Calculated properties

crystal, case, functional, remark, "reaction energy E_rxn, non-interacting separate adsorbates [eV]"
H2(a) → 2 H(a) over Mo(321) predosed with Br to 7.2 atoms/nm², 1.11 nm² cell, r2SCAN+rVV10//rev-vdW-DF2, not checked against measurements, -1.38